DFT results

We ran PBE0-D3(BJ) on r2SCAN+rVV10 geometries on one NH3 molecule in glassy SiO<sub>2</sub> of low density (at the migration bottleneck of one glass model, inside a ring with 8 Si and 8 O members, centred 2.74 Å from the nearest atom before gas insertion, tightest contact 2.21 Å from guest H to host O) (remark: not checked against measurements; the glass is a bond-switching model; the top is approximate, as no saddle converged) and found that its activation energy for permeation, from the gas phase to the top of the easiest path through the glass is -0.14 eV and its bottleneck energy of the easiest diffusion path through the glass, relative to the most stable site is 0.55 eV.